DFT results

ScGaAlBP4 (Pm), 1 + 1 superlattice
functional: HSE06
calculated band gap: 1.40 eV